| Compound | Space group | Theory | EFG tensor eigenvalue Vzz for Y [×10²¹ V/m²] | Y quadrupolar asymmetry parameter ηQ | EFG tensor eigenvalue Vzz for Bi [×10²¹ V/m²] | Bi quadrupolar asymmetry parameter ηQ | Magnitude of the Bi quadrupole coupling constant [MHz] | Highest NQR transition frequency for Bi [MHz] |
|---|---|---|---|---|---|---|---|---|
| YBi2Cu2O4Se2 | I4/mmm, No. 139 | r²SCAN | -2.29 | 0.00 | -24.3 | 0.00 | 248 | 41.4 |